DFT results

Nb2O3 [R-3c] by DFT-r2SCAN → crystal density 6.68 g/cm^3
Mg4As2Te [P63/mmc] by DFT-r2SCAN → magnetization M 0.0 Bohr magnetons per atom
MgGa2Te4 [Pc] by r²SCAN+rVV10 → elastic shear modulus 17 GPa, Young's modulus E 43 GPa
rhombohedral Be$_6$HgH$_{12}$ [R$\bar{3}$] by DFT-r2SCAN → crystal density 2.36 g/cm^3, energy above the convex hull of competing phases 35 meV atom⁻¹, cohesive energy E$_c$ 2.75 eV atom⁻¹
orthorhombic ZrSb$_2$ (zirconium diantimonide) [Pnma] by DFT-r2SCAN → E$_f$ -0.6 eV atom⁻¹
tetragonal BaIr$_2$GaAl [P4/nmm] by r²SCAN+rVV10 → crystal density 9.58 g/cm^3, energy above the convex hull of competing phases 42 meV atom⁻¹, cohesive energy E$_c$ 5.52 eV atom⁻¹, N(E$_F$) 0.45 per eV per atom
As15Te2S16Br15 [P1], (101) surface by r²SCAN+rVV10 → surface energy σ 0.2 J m-2
orthorhombic Sc$_2$MgSb$_2$Te [Immm] by DFT-r2SCAN → elastic shear modulus 36 GPa, Young's modulus E 90 GPa